Calculated properties

TiS2 in R-3m | r2SCAN+SOC (remark: The undoped crystal's own electrons and holes change the coefficient by 10 μV/K or more up to 10¹⁹ per cm³ at 300 K, up to 10²⁰ at 600 K and up to 10²⁰ at 900 K, and the second set's often at heavier doping and lower temperature too. Those values hang on the gap, and on giving electrons and holes the same relaxation time. r2SCAN usually makes a gap too narrow. HSE06 gives these bands a gap of 0.61 eV) | S (undoped, τ ∝ 1/DOS, 300 K): 251 μV/K | S (undoped, τ ∝ 1/DOS, 600 K): 161 μV/K | S (undoped, τ ∝ 1/DOS, 900 K): 134 μV/K
KSmTe2 in R-3m | HSE | S (undoped, τ ∝ 1/DOS, 900 K): 16 μV/K